{"compound": "gaseous FeF(CO)4⁻", "system": "singlet, anion of: tetracarbonylfluoroiron", "method": "ωB97X-D3(BJ)", "maximum C-Fe-F angle [degrees]": 180}